Simulation summary

Calculations on a metal with a share of the trapped electrons at an O vacancy holding one H (charge -1; with two electrons trapped on metals) in amorphous InGaZnO4 (cooled at 270 K/ps) with LAK ΔSCF on r2SCAN geometries (remark: not checked against measurements; a learned potential made the glass; most sites may ionize in a larger cell; some sites aren't minima in HSE06; most sites include a lasting rearrangement of the glass; most sites are probably less stable than at charge +1) yield a scatter (1σ) of the core-level In 3d binding-energy shift (over 25 sites where that is In) of 0.39 eV.

Calculations on a metal with a share of the trapped electrons at an O vacancy holding one H (charge -1; with two electrons trapped on metals) in amorphous oxide with a metal composition of In:Ga:Zn = 4:2:3 with LAK ΔSCF on r2SCAN geometries (remark: not checked against measurements; a learned potential made the glass; most sites may ionize in a larger cell; some sites include a lasting rearrangement of the glass; most sites are probably less stable than at charge +1) yield a scatter (1σ) of the core-level In 3d binding-energy shift (over 18 sites where that is In) of 0.30 eV.